First-principles data

formula; space group; system; method; result
FeGe2; -; (100)-oriented film, about 9 Å thick, with Pb for the outermost Ge; DFT-HSE06; magnetic moment 0.77 μB/atom
NbSc3O; Pm-3m; neutral Nb on the Sc site, 40-atom cell; DFT-HSE06; density of states within about 0.4 eV of the Fermi level 0.777 states/eV per atom
IrCuS2; C2/m; -; PET-OMAD-S (machine-learned potential); volume 16.4 Å³/atom
MoVAs4; Cm; (010) face, 6.5 Å film; DFT-r2SCAN; "mean distance to the nearest neighbour 2.489 Å; distance between the film's outermost nuclei 5.257 Å; shortest distance between two atoms 2.399 Å"